DFT results

Randomly placed Al atoms on Ti sites in Ti3Al (space group P63/mmc) (6.2 per 100 lattice sites, or 8% of the Ti sites, atoms at rest, averaged over directions) was studied in PBEsol + Kubo-Greenwood (remark: not checked against measurements; unreliable and perhaps mostly an artifact, as the method gives even the perfect crystal a sizable resistivity; the host has few or slow carriers, so it may be off severalfold), where its residual resistivity equals 186 μΩ cm and its residual resistivity per defect concentration equals 30 μΩ cm per % of sites.
B randomly substituted for C in tantalum carbide (space group Fm-3m) (C-site fraction 6%, overall site fraction 2.9/100, no phonons, direction-averaged) was studied in PBEsol + Kubo-Greenwood (remark: not checked against measurements; the extrapolation to zero broadening is over 20% unsure), where its residual resistivity equals 2.0 μΩ cm and its residual resistivity per defect concentration equals 0.69 μΩ cm per % of sites.
Within LDA + Kubo-Greenwood on PBEsol geometries, amorphous Rh65B35 (melt-quenched, atoms at rest) (remark: the same calculation in r2SCAN missed its lab check on glasses; not fully relaxed; a learned potential made the glass) is found to have a residual resistivity of 104 μΩ cm.
Randomly placed Ru vacancies in Ru2Si (space group Pnma) (6.2 per 100 lattice sites, or 9% of the Ru sites, atoms at rest, averaged over directions) was studied in LDA + Kubo-Greenwood on PBEsol geometries (remark: not checked against measurements), where its residual resistivity equals 140 μΩ cm and its residual resistivity per defect concentration equals 22 μΩ cm per % of sites.
Within r2SCAN + Kubo-Greenwood on PBEsol geometries, randomly distributed H interstitials in tantalum (space group Im-3m) (N_defects/N_sites = 3.0/100, static ions, directional average) (remark: not checked against measurements) is found to have a residual resistivity of 2.3 μΩ cm and a residual resistivity per defect concentration of 0.77 μΩ cm per % of sites.
Within LDA + Kubo-Greenwood on PBEsol geometries, randomly placed Ni atoms on Si sites in NiSi (space group Pnma) (3.1 per 100 lattice sites, or 6% of the Si sites, atoms at rest, averaged over directions) (remark: not checked against measurements; a cell changed shape, which a film might not allow) is found to have a residual resistivity of 32.4 μΩ cm and a residual resistivity per defect concentration of 10 μΩ cm per % of sites.
Within r2SCAN + Kubo-Greenwood on PBEsol geometries, vacancies created by randomly removing Cu atoms in AlCu (space group C2/m) (Cu-site fraction 12%, overall site fraction 6.0/100, no phonons, direction-averaged) (remark: not checked against measurements; over 15% unsure, as the sampled cells differ) is found to have a residual resistivity of 15.1 μΩ cm and a residual resistivity per defect concentration of 2.5 μΩ cm per % of sites.
Randomly placed Al atoms on Mo sites in Mo3Al (space group Pm-3n) (12.0 per 100 lattice sites, or 16% of the Mo sites, atoms at rest, averaged over directions) was studied in r2SCAN + Kubo-Greenwood on PBEsol geometries (remark: not checked against measurements), where its residual resistivity equals 150 μΩ cm and its residual resistivity per defect concentration equals 13 μΩ cm per % of sites.
Within PBEsol + Kubo-Greenwood, Al randomly substituted for Hf in AlHf (space group Cmcm) (Hf-site fraction 12%, overall site fraction 6.2/100, no phonons, direction-averaged) (remark: not checked against measurements) is found to have a residual resistivity of 120 μΩ cm and a residual resistivity per defect concentration of 19 μΩ cm per % of sites.
Ni randomly substituted for Si in nickel disilicide (space group Fm-3m) (Si-site fraction 4%, overall site fraction 2.9/100, no phonons, direction-averaged) was studied in PBEsol + Kubo-Greenwood (remark: not checked against measurements), where its residual resistivity equals 33.1 μΩ cm and its residual resistivity per defect concentration equals 11 μΩ cm per % of sites.
Within r2SCAN + Kubo-Greenwood on PBEsol geometries, vacancies created by randomly removing N atoms in zirconium nitride (space group Fm-3m) (N-site fraction 6%, overall site fraction 2.9/100, no phonons, direction-averaged) (remark: not checked against measurements) is found to have a residual resistivity of 32.0 μΩ cm and a residual resistivity per defect concentration of 11 μΩ cm per % of sites.
Ti randomly substituted for Si in titanium disilicide (space group Cmcm) (Si-site fraction 18%, overall site fraction 12.1/100, no phonons, direction-averaged) was studied in PBEsol + Kubo-Greenwood (remark: not checked against measurements; a cell changed shape, which a film might not allow), where its residual resistivity equals 192 μΩ cm and its residual resistivity per defect concentration equals 16 μΩ cm per % of sites.
Within PBEsol + Kubo-Greenwood, N randomly substituted for C in titanium carbide (space group Fm-3m) (C-site fraction 24%, overall site fraction 12.0/100, no phonons, direction-averaged) (remark: not checked against measurements; the extrapolation to zero broadening is over 20% unsure; unreliable and perhaps mostly an artifact, as the method gives even the perfect crystal a sizable resistivity) is found to have a residual resistivity of 14.6 μΩ cm and a residual resistivity per defect concentration of 1.2 μΩ cm per % of sites.
Within PBEsol + Kubo-Greenwood, atomic site-swapping disorder in hafnium disilicide (space group Cmcm) (long-range order parameter S = 0.76, with 1 fully ordered and 0 fully disordered, static lattice, directionally averaged) (remark: not checked against measurements; the lattice partly rebuilt itself on relaxing) is found to have a residual resistivity of 168 μΩ cm.
Within r2SCAN + Kubo-Greenwood on PBEsol geometries, Al randomly substituted for Hf in hafnium nitride (space group Fm-3m) (Hf-site fraction 6%, overall site fraction 2.9/100, no phonons, direction-averaged) (remark: not checked against measurements) is found to have a residual resistivity of 12.0 μΩ cm and a residual resistivity per defect concentration of 4.2 μΩ cm per % of sites.
Atomic site-swapping disorder in tantalum disilicide (space group P6222) (long-range order parameter S = 0.90, with 1 fully ordered and 0 fully disordered, static lattice, directionally averaged) was studied in PBEsol + Kubo-Greenwood (remark: not checked against measurements), where its residual resistivity equals 136 μΩ cm.
Cl randomly substituted for C in tungsten carbide (space group P-6m2) (C-site fraction 24%, overall site fraction 11.8/100, no phonons, direction-averaged) was studied in r2SCAN + Kubo-Greenwood on PBEsol geometries (remark: not checked against measurements), where its residual resistivity equals 116 μΩ cm and its residual resistivity per defect concentration equals 9.9 μΩ cm per % of sites.
Within PBEsol + Kubo-Greenwood, vacancies created by randomly removing Al atoms in niobium trialuminide (space group I4/mmm) (D0₂₂-type, defect concentration 4% on the aluminum sublattice, 3.1 per 100 sites overall, no phonons, direction-averaged) (remark: not checked against measurements; unreliable and perhaps mostly an artifact, as the method gives even the perfect crystal a sizable resistivity; the host has few or slow carriers, so it may be off severalfold) is found to have a residual resistivity of 153 μΩ cm and a residual resistivity per defect concentration of 49 μΩ cm per % of sites.
Within PBEsol + Kubo-Greenwood, randomly placed Al atoms on Rh sites in RhAl (space group Pm-3m) (2.8 per 100 lattice sites, or 6% of the Rh sites, atoms at rest, averaged over directions) (remark: not checked against measurements) is found to have a residual resistivity of 50.1 μΩ cm and a residual resistivity per defect concentration of 18 μΩ cm per % of sites.
Within r2SCAN + Kubo-Greenwood on PBEsol geometries, randomly placed Fe vacancies in FeSi2 (space group P4/mmm) (6.2 per 100 lattice sites, or 19% of the Fe sites, atoms at rest, averaged over directions) (remark: not checked against measurements; the host has few or slow carriers, so it may be off severalfold) is found to have a residual resistivity of 228 μΩ cm and a residual resistivity per defect concentration of 36 μΩ cm per % of sites.
Within r2SCAN + Kubo-Greenwood on PBEsol geometries, P randomly substituted for Ir in iridium (space group Fm-3m) (N_defects/N_sites = 12.0/100, static ions, directional average) (remark: not checked against measurements; spin-orbit coupling, which is left out, would probably raise it; many defects may have changed form on relaxing; not fully relaxed) is found to have a residual resistivity of 66.7 μΩ cm and a residual resistivity per defect concentration of 5.5 μΩ cm per % of sites.
Al2Y as a non-crystalline solid (melt-quenched, static structure) was studied in r2SCAN + Kubo-Greenwood on PBEsol geometries (remark: this method missed its lab check on glasses; a learned potential made the glass), where its residual resistivity equals 174 μΩ cm.
Al randomly substituted for Ta in tantalum nitride (space group Fm-3m) (Ta-site fraction 24%, overall site fraction 12.0/100, no phonons, direction-averaged) was studied in LDA + Kubo-Greenwood on PBEsol geometries (remark: not checked against measurements; the perfect host distorts too; part may come from the host's own distortion), where its residual resistivity equals 126 μΩ cm and its residual resistivity per defect concentration equals 10 μΩ cm per % of sites.
Within LDA + Kubo-Greenwood on PBEsol geometries, randomly distributed N interstitials in molybdenum disilicide (space group I4/mmm) (N_defects/N_sites = 3.2/100, static ions, directional average) (remark: not checked against measurements; over 15% unsure, as the sampled cells differ; the extrapolation to zero broadening is over 20% unsure; the cells have too few levels near the Fermi level for a sure extrapolation; the host has few or slow carriers, so it may be off severalfold) is found to have a residual resistivity of 166 μΩ cm and a residual resistivity per defect concentration of 52 μΩ cm per % of sites.